Crystal & Symmetry & Case & Functional & Remark & Result \\
\hline
BiLaOSe$_{2}$ (100) surface & P4/nmm, #129 & 8.2 Å film & revPBE & - & EA 4.02 eV \\
RbSb$_{2}$S$_{4}$ & P$\bar{1}$, #2 & - & PET-MAD-S 1.6+D3(BJ) (machine-learned potential) & doubtful: it relaxed to a cell whose proportions differ from the given one's by over 8% & formation energy from the elements -0.71 eV per atom \\
Sn3Ge4SeTe6 & Cm & Al substituting for Ge (site 1 of 4), 1 in 12 & r2SCAN meta-GGA & - & unit-cell parameter a 7.799 Å; b-axis lattice constant 4.262 Å; c-axis lattice parameter 24.93 Å; doped-site bond distance d$_{avg}$, averaged over the 6 nearest neighbours 2.963 Å; per-atom volume change ΔV/V$_{0}$ -0.719 % \\
ordered Si$_{0.25}$Ge$_{0.75}$ & P$\bar{4}$m2, #115 & - & DFT-LDA & - & mean atomic volume 21.2 A^3/atom \\